Computed values

- SiF(SiH3)3 + H2O2 → HF + Si(OOH)(SiH3)3 (in water), purely implicit solvation in pure water, undissociated molecules at 1 M: LC-ωPBE-D3(BJ)/SMD//B3LYP-D4 (remark: checked against only a few measurements; the continuum hydrates HF too weakly) ΔG_rxn at 25 °C 46.6 kJ mol⁻¹
- m-HfO2(-111) fluorinated to 18.3 F atoms/nm², one impact of a neutral 15 eV Ar atom, incidence along the surface normal, impact parameter 1.14 Å with respect to F at height 1.0 Å and 1.30 Å with respect to Hf at depth 0.5 Å, surface temperature 0 K, depth counted downward from the top host atom: r2SCAN molecular dynamics (remark: one trajectory, not a mean) depth of the incident particle at 82.1 fs -1.14 Å, depth of the incident particle at 127.1 fs -2.32 Å, depth of the incident particle at 145.1 fs -2.90 Å, depth of the incident particle at 163.1 fs -3.48 Å, depth of the incident particle at 199.1 fs -4.67 Å